At the MACE-MPA-0 (machine-learned potential) level, Cu2GeO3 in Cc (remark: without LO-TO splitting) shows a highest optical phonon frequency at Γ of 700 cm^-1.

According to DFT-PBEsol, monoclinic Sc₂Al₃Ge₂ in C2/m, monoclinic (remark: without LO-TO splitting) has a highest optical phonon frequency at Γ of 343 cm^-1.

According to DFT-PBEsol, cubic TiNbMnRu in F-43m, cubic (remark: without LO-TO splitting) has a highest optical phonon frequency at Γ of 261 cm^-1.

According to PET-OMat-S (machine-learned potential), tetragonal La₄Sc in I4/mmm, tetragonal (remark: without LO-TO splitting) has a highest optical phonon frequency at Γ of 137 cm^-1.

At the SevenNet-l3i5 (machine-learned potential) level, hexagonal ZrNbAlC in P-6m2, hexagonal (remark: without LO-TO splitting) shows a highest optical phonon frequency at Γ of 536 cm^-1.

At the PET-OMat-S+D3(BJ) (machine-learned potential) level, trigonal MgMn₂O₈ in P-3m1, trigonal (remark: without LO-TO splitting) shows a highest optical phonon frequency at Γ of 1013 cm^-1.

At the DFT-PBEsol level, orthorhombic RhPtGe₂ in Pmn2₁, orthorhombic (remark: without LO-TO splitting) shows a highest optical phonon frequency at Γ of 269 cm^-1.

According to DFT-PBEsol, tetragonal Sc₃Ir₂Ni in P4/mmm, tetragonal (remark: without LO-TO splitting) has a highest optical phonon frequency at Γ of 329 cm^-1.

According to SevenNet-l3i5 (machine-learned potential), tetragonal Rh₅CuAl₄ in P4/mmm, tetragonal (remark: without LO-TO splitting) has a highest optical phonon frequency at Γ of 369 cm^-1.

According to DFT-PBEsol, half-Heusler HfPtPb in F-43m, cubic (remark: without LO-TO splitting) has a highest optical phonon frequency at Γ of 154 cm^-1.

According to DFT-PBEsol, tetragonal MgMnCu₂S₄ in I-42m, tetragonal (remark: without LO-TO splitting) has a highest optical phonon frequency at Γ of 375 cm^-1.

According to MACE-MPA-0 (machine-learned potential), tetragonal LaRuCoB₂ in I-4m2, tetragonal (remark: without LO-TO splitting) has a highest optical phonon frequency at Γ of 571 cm^-1.

According to DFT-PBEsol, orthorhombic LaY₄P₅ in Immm, orthorhombic (remark: without LO-TO splitting) has a highest optical phonon frequency at Γ of 305 cm^-1.

At the DFT-PBEsol level, cubic SnCoGe in F-43m, cubic (remark: without LO-TO splitting) shows a highest optical phonon frequency at Γ of 205 cm^-1.

According to PET-MAD-S 1.6 (machine-learned potential), tetragonal Li₂BaSiTe₄ in I-42m, tetragonal (remark: without LO-TO splitting) has a highest optical phonon frequency at Γ of 360 cm^-1.

According to SevenNet-l3i5+D3(BJ) (machine-learned potential), tetragonal Al₂CO (aluminum monoxycarbide) in I-42d, tetragonal (remark: without LO-TO splitting) has a highest optical phonon frequency at Γ of 756 cm^-1.